Computed values

cubic Bi₂Na in Fd3̄m, #227 / DFT (LDA) (remark: doubtful) / DOS near E_F (about ±0.2 eV) 0.629 states/eV per atom
cubic AlFeBi₂O₆ in Fm3̄m, #225 / DFT-PBE (remark: doubtful) / DOS near E_F (about ±0.2 eV) 0.430 states/eV per atom / spin polarization ratio near the Fermi energy -97.16 % / largest local magnetic moment (spin contribution) 0.889 μ_B
PtNiAl2 in P4/mmm, +1.12% shear strain between [010] and [001] / optB88-vdW / DOS near E_F (about ±0.2 eV) 0.383 states/eV per atom / mean magnitude of the group velocity on the Fermi surface 7.648 10⁵ m/s / ΔE vs. the undeformed cell 0.465 meV per atom / shearing stress (τ) 1.006 GPa
tetragonal W₂P in I4₁/amd, #141 / DFT-PBE / DOS near E_F (about ±0.2 eV) 1.265 states/eV per atom
monoclinic AgW₃ in P2/m, #10 / DFT-r2SCAN / DOS near E_F (about ±0.2 eV) 0.612 states/eV per atom
Ti2CN in R-3m, +3% biaxial strain in the (0001) plane, other dimensions held / DFT-PBE / DOS near E_F (about ±0.2 eV) 0.356 states/eV per atom / mean magnitude of the group velocity on the Fermi surface 5.547 10⁵ m/s / ΔE vs. the undeformed cell 32.64 meV per atom / average in-plane stress (σ_xx + σ_yy)/2 (tensile > 0) 17.31 GPa
rhombohedral PdCo₅ in R32, #155, uniaxial strain ε = -1% along [11̄00] / BLYP / DOS near E_F (about ±0.2 eV) 0.882 states/eV per atom / spin polarization ratio near the Fermi energy -68.70 % / largest local magnetic moment (spin contribution) 1.667 μ_B
tetragonal In₂Mg₄SbAs in P4/mmm, #123 / revPBE (remark: doubtful) / DOS near E_F (about ±0.2 eV) 0.450 states/eV per atom